r2SCAN gives F interstitial defect in amorphous InGaZnO4 (at a site where it rests at charge -1 as a fluoride ion, with F bonded to In at 2.12 Å, In at 2.12 Å, Fermi level at the conduction band minimum, against ½F2) (remark: a learned potential made the glass; not checked against measurements; one site in one model) a formation energy at charge -1 of -3.42 eV.
optB88-vdW//rev-vdW-DF2 gives Ru(CH2CHCHCH)* on Ru(10-15) (remark: the same calculation in rev-vdW-DF2 missed its lab check) a formation energy, ΔE_form, using solid Ru, CH4 gas and H2 gas as references of 2.59 eV.
rev-vdW-DF2 gives HfHNCl adsorbed on Hf/N-terminated HfN(100) (remark: this method missed its lab check) a formation energy w.r.t. Hf(s) + HCl(g) + NH3(g) + H2(g) of -3.53 eV.
rev-vdW-DF2 gives CoH(tmeda)Cl adsorbed on Al/Co-terminated CoAl(110) (tmeda: tetramethylethylenediamine) (remark: this method missed its lab check; the program warned about an electronic state; some starts fell apart, so it may be short-lived) a formation energy relative to Co(s), CH4(g), NH3(g), HCl(g) and H2(g) of 2.94 eV.
optB88-vdW//rev-vdW-DF2 predicts that atomic O coadsorbed with 8.9 preadsorbed Cl atoms per nm² on Mo(110) (1.12 nm² cell) (remark: the same calculation in rev-vdW-DF2 missed its lab check on clean surfaces; the layer rearranges into a higher form than its reference, and a lower one may exist) has an E_form using H2O gas and H2 gas as references of -1.00 eV and a ΔE_ads relative to the clean surface (positive = weaker adsorption) of 0.91 eV.
HSE06 gives an O vacancy near the interface of amorphous HfO2 on amorphous InGaZnO4 (0.0 Å into the amorphous HfO2 from interface 1, at a site bonded to 2 Hf + 1 In + 1 Zn, Fermi level at the VBM of amorphous InGaZnO4, against O2 molecules) (remark: one site in one model; includes a wider rearrangement of the stack; not converged with the cell's size; a lower structure may be missing; not checked against measurements) a formation energy of the defect with charge q = +2 of -3.56 eV.
r2SCAN predicts that an O vacancy near the interface of Si4O5N2 on Si(001) (2.8 Å into the amorphous Si4O5N2 from interface 1, at a site bonded to 2 Si, Fermi level at the VBM of Si, against O2 molecules) (remark: one site in one model; includes a wider rearrangement of the stack; not converged with the cell's size; not checked against measurements) has a formation energy of the defect with charge q = 0 of 5.95 eV.
rev-vdW-DF2 gives SiH2I adsorbed on the Si-precovered (2.6 nm⁻²), Ni/Si-terminated (111) surface of NiSi (1.16 nm² cell) (remark: this method missed its lab check on clean surfaces) a formation energy taking SiH4(g), HI(g) and H2(g) as reference states of -1.49 eV and a ΔE_ads relative to the clean surface (positive = weaker adsorption) of 0.34 eV.
HSE06 gives amorphous gallium zinc oxide (Ga:Zn = 1:5 in atomic ratio) with interstitial fluorine (mean over 5 sites with 2 Zn around the defect's anion, Fermi level at the conduction band minimum, against ½F2) (remark: a learned potential made the glass; not checked against measurements) a formation energy at charge -1 of -3.44 eV.
RPBE on r2SCAN geometries gives a neutral nitrogen-site vacancy in hexagonal tantalum(III) nitride (P-6m2, hexagonal) (rich limits set by the pure elements or spontaneous vacancies, ignoring other compounds) (remark: not checked against measurements; may not be converged with the cell's size) a formation energy in the Ta-rich limit of 2.29 eV and a formation energy in the N-rich limit of 4.18 eV.
RPBE//rev-vdW-DF2 predicts that cyclo[CH(SiCl)CHCHCHCH] adsorbed on Si-terminated NiSi2(111) (remark: the same calculation in rev-vdW-DF2 missed its lab check) has an E_form using HCl, SiH4, CH4 and H2 gases as references of 5.93 eV.
HISS gives substitutional N on the O site in amorphous In-Zn-O (In:Zn = 2:1) (at an O site originally bonded to In at 2.11 Å, In at 2.14 Å, In at 2.16 Å, Zn at 2.39 Å, Fermi level at the conduction band minimum, against ½N2 and ½O2) (remark: a learned potential made the glass; not checked against measurements, and a related check on crystals missed; one site in one model) a formation energy at charge +1 of 5.72 eV and a formation energy at charge -1 of 4.81 eV.